DFT results

According to PBE, KFeSe<sub>2</sub> [C2/c] (biaxial ε<sub>∥</sub> = -1.5%, (001) plane) (remark: not the ground state) has a lattice parameter a of 7.227 Å, a cell length b of 11.52 Å, a c-axis lattice parameter of 5.632 Å, a D<sub>calc</sub> of 3.875 g/cc, a mean NN distance of 2.609 Å and a shortest K–neighbor distance in the first coordination shell of 3.448 Å. According to PBEsol, CoPt<sub>2</sub>Ni [Cmmm] (biaxial ε<sub>∥</sub> = +1.5%, (100) plane) (remark: not the ground state) has a lattice parameter a of 5.300 Å, a cell length b of 7.274 Å, a c-axis lattice parameter of 2.724 Å, a D<sub>calc</sub> of 16.06 g/cc, a mean NN distance of 2.630 Å and a shortest Pt–neighbor distance in the first coordination shell of 2.630 Å. According to PBEsol, Fe3Co2Ni7 [Pmm2] has a lattice parameter a of 3.479 Å, a cell length b of 3.491 Å, a c-axis lattice parameter of 10.46 Å, a D<sub>calc</sub> of 9.106 g/cc, a mean NN distance of 2.452 Å and a shortest Fe–neighbor distance in the first coordination shell of 2.437 Å. At the PBEsol level, Mo2NbSc [P2/m] shows a lattice parameter a of 2.796 Å, a cell length b of 4.451 Å, a c-axis lattice parameter of 5.463 Å, a D<sub>calc</sub> of 8.142 g/cc, a mean NN distance of 2.740 Å and a lattice parameter β (conventional cell) of 98.40 deg. According to PBE, Fe<sub>3</sub>Co<sub>2</sub>Pt [P2/m] (biaxial ε<sub>∥</sub> = -0.75%, (001) plane) has a lattice parameter a of 2.569 Å, a cell length b of 3.803 Å, a c-axis lattice parameter of 7.620 Å, a D<sub>calc</sub> of 10.85 g/cc, a mean NN distance of 2.444 Å and a shortest Pt–neighbor distance in the first coordination shell of 2.569 Å. According to PBE, normal spinel CoGa<sub>2</sub>O<sub>4</sub> has a lattice parameter a of 8.448 Å, a D<sub>calc</sub> of 5.781 g/cc and a mean NN distance of 2.000 Å. In the lab, it shows a = 8.307 Å (partly inverse spinel, inversion parameter 0.45). At the PBE level, Cr3SiO8 [Pmmm] (+1.6% uniaxial strain along [001]) shows a lattice parameter a of 2.837 Å, a cell length b of 6.239 Å, a c-axis lattice parameter of 6.365 Å, a D<sub>calc</sub> of 4.600 g/cc, a mean NN distance of 1.868 Å and a shortest O–neighbor distance in the first coordination shell of 1.836 Å. According to PBE, ordered Al<sub>1.5</sub>Ga<sub>0.5</sub>S<sub>3</sub> [R3] (uniaxially strained by +0.75% along [0001]) has a lattice parameter a of 6.100 Å, a c-axis lattice parameter of 16.67 Å, a D<sub>calc</sub> of 3.181 g/cc, a mean NN distance of 2.398 Å, a shortest S–neighbor distance in the first coordination shell of 2.390 Å and a maximum distance from S to its first-shell neighbors of 2.583 Å.